Simulation summary

## cubic GaN(110)/hexagonal InGaO3(10-12) heterojunction
r²SCAN+rVV10 with HSE06 band edges results
valence band lineup (GaN measured from InGaO3): 1.45 eV
conduction band lineup (GaN measured from InGaO3): 1.16 eV

## hexagonal WSe2(0001)/cubic GaN(111)A heterojunction
r²SCAN+rVV10 with HSE06 band edges results
valence band lineup (WSe2 measured from GaN): 0.63 eV
conduction band lineup (WSe2 measured from GaN): -0.95 eV

## Cmcm CaSO4(001) on P63/mmc LiO(0001)
r²SCAN+rVV10 with HSE06 band edges results
valence band lineup (CaSO4 measured from LiO): -3.18 eV
conduction band lineup (CaSO4 measured from LiO): 0.68 eV

## rhombohedral Sr2NBr(10-11)/tetragonal MgF2(100)
r²SCAN+rVV10 results
W_sep: 0.53 J/m2
shortest interatomic distance across the interface: 2.57 Å
interfacial dipole energy: -0.40 eV

## bilayer with ZrSeS on top of Mo0.5W0.5Se2
HSE06 with r²SCAN's spin-orbit shift results
calculated bandgap of Mo0.5W0.5Se2: 1.759 eV
calculated bandgap of ZrSeS: 1.376 eV

## D03 Fe3Si(100)/tetragonal ThOTe(001)
r²SCAN+rVV10 results
remark: this method failed a lab check: work of separation
W_sep: 1.66 J/m2

## cubic GaAs(111)B/orthorhombic PbBr2(001)
r²SCAN+rVV10 results
W_sep: 0.26 J/m2
shortest interatomic distance across the interface: 2.36 Å
interfacial dipole energy: 0.08 eV

## I4/mmm Rb2HgO2(001) on I41/a BaMoO4(001)
r²SCAN+rVV10 with HSE06 band edges results
valence band lineup (Rb2HgO2 measured from BaMoO4): 2.44 eV
conduction band lineup (Rb2HgO2 measured from BaMoO4): 0.31 eV